compound & symmetry & method & result \\
\hline
Rb3La2BiTe6 & C2/m & r2SCAN+rVV10 & ⟨q_Bader⟩(Rb) 0.78 e; ⟨q_Bader⟩(La) 1.76 e; ⟨q_Bader⟩(Bi) 0.92 e; ⟨q_Bader⟩(Te) -1.13 e \\
Y3Mo2N6 & I4/mmm & r2SCAN & ⟨q_Bader⟩(Y) 2.02 e; ⟨q_Bader⟩(Mo) 1.91 e; ⟨q_Bader⟩(N) -1.65 e \\
CsCdP3O9 & Pnma & r2SCAN & ⟨q_Bader⟩(Cs) 0.92 e; ⟨q_Bader⟩(Cd) 1.52 e; ⟨q_Bader⟩(P) 3.86 e; ⟨q_Bader⟩(O) -1.56 e \\
ScNi4In & F-43m & r2SCAN & ⟨q_Bader⟩(Sc) 1.56 e; ⟨q_Bader⟩(Ni) -0.46 e; ⟨q_Bader⟩(In) 0.28 e \\
C3H4N2O2 & C2/c & r2SCAN+rVV10 & ⟨q_Bader⟩(C) 1.29 e; ⟨q_Bader⟩(H) 0.32 e; ⟨q_Bader⟩(O) -1.26 e; ⟨q_Bader⟩(N) -1.33 e \\
Ce3TaO6Br3 & P6_3/m & r2SCAN+U & ⟨q_Bader⟩(Ce) 2.26 e; ⟨q_Bader⟩(Ta) 2.96 e; ⟨q_Bader⟩(O) -1.28 e; ⟨q_Bader⟩(Br) -0.68 e \\
Pd7In3 & C2/m & r2SCAN & ⟨q_Bader⟩(Pd) -0.34 e; ⟨q_Bader⟩(In) 0.78 e \\
CaPd3Ga2 & P6/mmm & r2SCAN & ⟨q_Bader⟩(Ca) 1.46 e; ⟨q_Bader⟩(Pd) -0.69 e; ⟨q_Bader⟩(Ga) 0.30 e \\